DFT results

When n-type carriers in CaBi4S7 in Cm is calculated with r²SCAN+SOC (remark: The undoped crystal's own electrons and holes change the coefficient by 10 μV/K or more up to 10¹⁸ per cm³ at 900 K, and the second set's often at heavier doping and lower temperature too. Those values hang on the gap, and on giving electrons and holes the same relaxation time. r2SCAN usually makes a gap too narrow. HSE06 gives these bands a gap of 1.00 eV), the S at carrier concentration 1e+18 cm⁻³ and T = 900 K is -376 μV/K, the S at carrier concentration 1e+19 cm⁻³ and T = 900 K is -328 μV/K, the S at carrier concentration 1e+20 cm⁻³ and T = 900 K is -146 μV/K and the S at carrier concentration 1e+21 cm⁻³ and T = 900 K is -51 μV/K. We ran r²SCAN on ZnMnCrS4 in Imma (at 600 K) and found that its ω at 50% κph accumulation (100 nm grains) is 67 cm⁻¹ and its ω at 90% κph accumulation (100 nm grains) is 168 cm⁻¹. When Ba2Ti6O11N2 in Cm is calculated with r²SCAN, the αe is 4.07, the polaron binding energy E_pol (electron) is 328 meV, the hole polaron coupling constant (Froehlich alpha) is 4.11, the polaron binding energy for holes is 326 meV and the average LO phonon energy is 77 meV. When CrOF3 in P41 is calculated with r²SCAN+U, the average frequency weighted by the Cr partial VDOS is 381 cm⁻¹, the average frequency weighted by the O partial VDOS is 456 cm⁻¹ and the average frequency weighted by the F partial VDOS is 326 cm⁻¹. When forsterite (Mg2SiO4) in Pnma is calculated with r²SCAN, the αe is 1.86, the polaron binding energy E_pol (electron) is 163 meV, the electron effective mass including polaronic renormalisation is 0.61 m₀, the hole polaron coupling constant (Froehlich alpha) is 4.47, the polaron binding energy for holes is 409 meV and the effective mass of the hole polaron is 8.7 m₀. We ran r²SCAN+rVV10 on SrCr4Se8 in R-3m (at 300 K) and found that its 50% thermal conductivity accumulation frequency is 41 cm⁻¹ and its 90% thermal conductivity accumulation frequency is 91 cm⁻¹. When Cs2NaVCl6 in Fm-3m is calculated with r²SCAN+U+rVV10 and HSE06, the wavenumber of the most intense infrared band is 304 cm⁻¹, the absolute infrared intensity of the most intense band is 1051 km/mol, the ΣI_IR is 1616 km/mol and the highest LO frequency of the IR-active modes is 343 cm⁻¹. When InSeS in P21/c is calculated with r²SCAN+rVV10, the cell volume per atom is 26 Å3/atom.